When a free-standing Hf<sub>0.5</sub>Zr<sub>0.5</sub>O<sub>2</sub> slab (parent phase: monoclinic P21/c, orientation: (001), cation layers: 6) (planes alternating Hf and Zr, 2×1 in-plane supercell, unpassivated, 2 Sm substituting Hf plus 1 O vacancy per 53 Å² surface cell, dopants in the second cation layer from the lower-vacuum-level face of the undoped film) is calculated with r2SCAN+rVV10 (remark: not checked against measurements), the mean effective co-ordination number of samarium is 6.0, the average nearest-neighbor bond length of Sm is 2.320 Å, the average net Bader charge per Sm atom is 2.13 e, the minimum Sm–Sm separation is 3.66 Å, the d<sub>min</sub>(Sm–V_O) is 1.80 Å and the average change in host bond vectors far from the dopant sites is 0.07 Å.